With r2SCAN, we obtain for orthorhombic NaAl4W3Re4O27 (space group Pmc21, #26) (wavelength: 633, thickness: 10) a redness a* of 9, a yellowness b* of -19, a chroma C* of 21, a share of sunlight that a flat surface absorbs of 53 %, a transmittance of daylight through a film 10 nm thick of 94 % and a width of the hyperbolic range of photon energy of 0.38 eV. Calculations on MgPdSn (space group F-43m) (wavelength: 633, thickness: 10) with PBEsol yield a redness a* of 1, a yellowness b* of 57, a chroma C* of 57, a share of sunlight that a flat surface absorbs of 23 %, a transmittance of daylight through a film 10 nm thick of 72 % and a width of the hyperbolic range of photon energy of 0.00 eV. Calculations on LaNb3O8 (space group Pmma) (wavelength: 633, thickness: 10) with r2SCAN yield a redness a* of 13, a yellowness b* of 1, a chroma C* of 13, a share of sunlight that a flat surface absorbs of 67 %, a transmittance of daylight through a film 10 nm thick of 89 % and a width of the hyperbolic range of photon energy of 0.00 eV. With r2SCAN, we obtain for Rb3Ag (space group P21/m) (wavelength: 633, thickness: 10) a redness a* of 5, a yellowness b* of 1, a chroma C* of 5, a share of sunlight that a flat surface absorbs of 43 %, a transmittance of daylight through a film 10 nm thick of 78 % and a width of the hyperbolic range of photon energy of 0.00 eV. Calculations on tetragonal Sc23VO32 (space group P4/mmm, #123) (wavelength: 633, thickness: 10) with r2SCAN yield a redness a* of 44, a yellowness b* of 34, a chroma C* of 55, a share of sunlight that a flat surface absorbs of 54 %, a transmittance of daylight through a film 10 nm thick of 87 % and a width of the hyperbolic range of photon energy of 0.00 eV. Calculations on MgSc3CrZr3N8 (space group R-3m) (wavelength: 633, thickness: 10) with r2SCAN yield a redness a* of -1, a yellowness b* of -17, a chroma C* of 17, a share of sunlight that a flat surface absorbs of 58 % and a transmittance of daylight through a film 10 nm thick of 84 %. With r2SCAN, we obtain for tetragonal Bi5Ga2O5F6 (space group P4/mmm, #123) (wavelength: 555, thickness: 200) a redness a* of 8, a yellowness b* of -8, a chroma C* of 11, a share of sunlight that a flat surface absorbs of 70 %, a transmittance of daylight through a film 200 nm thick of 3 % and a width of the hyperbolic range of photon energy of 0.63 eV. Calculations on monoclinic Tm5As2S4 (space group P2/m, #10) (wavelength: 1064, thickness: 10) with r2SCAN yield a redness a* of -6, a yellowness b* of -4, a chroma C* of 7, a share of sunlight that a flat surface absorbs of 69 %, a transmittance of daylight through a film 10 nm thick of 64 % and a width of the hyperbolic range of photon energy of 0.01 eV. With r2SCAN, we obtain for monoclinic Ca4ZrN3 (space group P21/m, #11) (wavelength: 633, thickness: 10) a redness a* of 2, a yellowness b* of -7, a chroma C* of 8, a share of sunlight that a flat surface absorbs of 63 %, a transmittance of daylight through a film 10 nm thick of 65 % and a width of the hyperbolic range of photon energy of 0.93 eV. Calculations on PbYMn2Te8 (space group P4mm) (wavelength: 633, thickness: 10) with r2SCAN+rVV10 yield a redness a* of 7, a yellowness b* of -20, a chroma C* of 21, a share of sunlight that a flat surface absorbs of 47 %, a transmittance of daylight through a film 10 nm thick of 65 % and a width of the hyperbolic range of photon energy of 1.64 eV. Calculations on orthorhombic FeW2O6 (space group Immm, #71) (wavelength: 633, thickness: 10) with r2SCAN yield a redness a* of 47, a yellowness b* of 10, a chroma C* of 48, a share of sunlight that a flat surface absorbs of 46 %, a transmittance of daylight through a film 10 nm thick of 89 % and a width of the hyperbolic range of photon energy of 0.00 eV. With r2SCAN+U, we obtain for rhombohedral Na4GaVO4 (space group R-3m, #166) (wavelength: 633, thickness: 10) a redness a* of 5, a yellowness b* of 58, a chroma C* of 58, a share of sunlight that a flat surface absorbs of 52 %, a transmittance of daylight through a film 10 nm thick of 93 % and a width of the hyperbolic range of photon energy of 2.11 eV. With r2SCAN, we obtain for Hg2TeF5 (space group C2) (wavelength: 633, thickness: 10) a redness a* of 40, a yellowness b* of 21, a chroma C* of 45, a share of sunlight that a flat surface absorbs of 59 %, a transmittance of daylight through a film 10 nm thick of 97 % and a width of the hyperbolic range of photon energy of 1.74 eV. Calculations on monoclinic Cs3Ge (space group C2, #5) (wavelength: 555, thickness: 200) with r2SCAN yield a redness a* of 1, a yellowness b* of -11, a chroma C* of 11, a share of sunlight that a flat surface absorbs of 71 %, a transmittance of daylight through a film 200 nm thick of 3 % and a width of the hyperbolic range of photon energy of 0.00 eV. With r2SCAN, we obtain for tetragonal Rb7Na6Cu30Au14 (space group P4/mmm, #123) (wavelength: 633, thickness: 10) a redness a* of -2, a yellowness b* of -8, a chroma C* of 8, a share of sunlight that a flat surface absorbs of 46 %, a transmittance of daylight through a film 10 nm thick of 40 % and a width of the hyperbolic range of photon energy of 0.06 eV. With r2SCAN+rVV10, we obtain for monoclinic In11HfSn4O24 (space group C2, #5) (wavelength: 633, thickness: 10) a redness a* of 2, a yellowness b* of 9, a chroma C* of 10, a share of sunlight that a flat surface absorbs of 82 %, a transmittance of daylight through a film 10 nm thick of 80 % and a width of the hyperbolic range of photon energy of 0.26 eV. Calculations on trigonal SrY5P2S4 (space group P-3m1, #164) (wavelength: 633, thickness: 10) with PBEsol yield a redness a* of -9, a yellowness b* of -15, a chroma C* of 17, a share of sunlight that a flat surface absorbs of 49 %, a transmittance of daylight through a film 10 nm thick of 76 % and a width of the hyperbolic range of photon energy of 0.00 eV. With PBEsol, we obtain for La2Nb3O9 (space group Imma) (wavelength: 633, thickness: 10) a redness a* of 29, a yellowness b* of 28, a chroma C* of 41, a share of sunlight that a flat surface absorbs of 58 %, a transmittance of daylight through a film 10 nm thick of 86 % and a width of the hyperbolic range of photon energy of 0.00 eV. With r2SCAN, we obtain for triclinic Lu4Sc9Si2S11 (space group P-1, #2) (wavelength: 555, thickness: 200) a redness a* of -3, a yellowness b* of -11, a chroma C* of 12, a share of sunlight that a flat surface absorbs of 44 %, a transmittance of daylight through a film 200 nm thick of 1 % and a width of the hyperbolic range of photon energy of 0.00 eV. Calculations on Ca2BiMnSe4 (space group P4/mmm) (wavelength: 633, thickness: 10) with r2SCAN+rVV10 yield a redness a* of -12, a yellowness b* of -26, a chroma C* of 29, a share of sunlight that a flat surface absorbs of 47 %, a transmittance of daylight through a film 10 nm thick of 83 % and a mean absorption of a small sphere in water from 400 to 700 nm of 9.9 μm² per μm³. Calculations on orthorhombic Nb2ON2F (space group Cmmm, #65) (wavelength: 633, thickness: 10) with PBEsol yield a redness a* of 0.00, a yellowness b* of -11, a chroma C* of 11, a share of sunlight that a flat surface absorbs of 56 %, a transmittance of daylight through a film 10 nm thick of 71 % and a width of the hyperbolic range of photon energy of 0.31 eV. Calculations on CaTm5MgS8 (space group Immm) (wavelength: 555, thickness: 200) with PBEsol yield a redness a* of 0.00, a yellowness b* of -12, a chroma C* of 12, a share of sunlight that a flat surface absorbs of 57 %, a transmittance of daylight through a film 200 nm thick of 11 % and a width of the hyperbolic range of photon energy of 0.00 eV. With r2SCAN, we obtain for monoclinic C20H56Br (space group Pm, #6) (wavelength: 633, thickness: 10) a redness a* of 2, a yellowness b* of 50, a chroma C* of 50, a share of sunlight that a flat surface absorbs of 75 %, a transmittance of daylight through a film 10 nm thick of 99 % and a width of the hyperbolic range of photon energy of 2.00 eV. Calculations on rhombohedral AlTi4Si2N8 (space group R3m, #160) (wavelength: 555, thickness: 200) with PBEsol yield a redness a* of -2, a yellowness b* of -10, a chroma C* of 10, a share of sunlight that a flat surface absorbs of 51 %, a transmittance of daylight through a film 200 nm thick of 4 % and a width of the hyperbolic range of photon energy of 0.54 eV. Calculations on tetragonal Cs2Rb4O (space group I41/acd, #142) (wavelength: 633, thickness: 10) with PBEsol yield a redness a* of 1, a yellowness b* of 57, a chroma C* of 57, a share of sunlight that a flat surface absorbs of 41 %, a transmittance of daylight through a film 10 nm thick of 93 % and a width of the hyperbolic range of photon energy of 0.00 eV. With PBEsol, we obtain for orthorhombic Rb20Ge5O4 (space group I222, #23) (wavelength: 633, thickness: 10) a redness a* of 11, a yellowness b* of 4, a chroma C* of 11, a share of sunlight that a flat surface absorbs of 63 %, a transmittance of daylight through a film 10 nm thick of 83 % and a width of the hyperbolic range of photon energy of 0.00 eV. With r2SCAN, we obtain for tetragonal In4S5 (space group I4/m, #87) (wavelength: 633, thickness: 10) a redness a* of 3, a yellowness b* of -17, a chroma C* of 17, a share of sunlight that a flat surface absorbs of 55 %, a transmittance of daylight through a film 10 nm thick of 78 % and a width of the hyperbolic range of photon energy of 0.00 eV. With PBEsol, we obtain for rhombohedral Li13Mg3Pd5Ge5Te3 (space group R3m, #160) (wavelength: 633, thickness: 10) a redness a* of 3, a yellowness b* of -21, a chroma C* of 21, a share of sunlight that a flat surface absorbs of 48 %, a transmittance of daylight through a film 10 nm thick of 75 % and a width of the hyperbolic range of photon energy of 0.19 eV. Calculations on orthorhombic CsRb8AuO (space group Cmcm, #63) (wavelength: 633, thickness: 10) with r2SCAN yield a redness a* of 2, a yellowness b* of 44, a chroma C* of 44, a share of sunlight that a flat surface absorbs of 48 %, a transmittance of daylight through a film 10 nm thick of 90 % and a width of the hyperbolic range of photon energy of 0.00 eV. With r2SCAN+rVV10, we obtain for orthorhombic Y2MnTe7 (space group Cmcm, #63) (wavelength: 633, thickness: 10) a redness a* of 27, a yellowness b* of -1, a chroma C* of 27, a share of sunlight that a flat surface absorbs of 46 %, a transmittance of daylight through a film 10 nm thick of 71 % and a width of the hyperbolic range of photon energy of 1.78 eV. Calculations on monoclinic Cu5S2Cl3 (space group C2, #5) (wavelength: 555, thickness: 200) with PBEsol yield a redness a* of -9, a yellowness b* of 8, a chroma C* of 12, a share of sunlight that a flat surface absorbs of 68 %, a transmittance of daylight through a film 200 nm thick of 11 % and a width of the hyperbolic range of photon energy of 0.00 eV. Calculations on K7GaAs2 (space group Immm) (wavelength: 555, thickness: 200) with r2SCAN yield a redness a* of 14, a yellowness b* of -7, a chroma C* of 16, a share of sunlight that a flat surface absorbs of 65 %, a transmittance of daylight through a film 200 nm thick of 6 % and a width of the hyperbolic range of photon energy of 0.00 eV.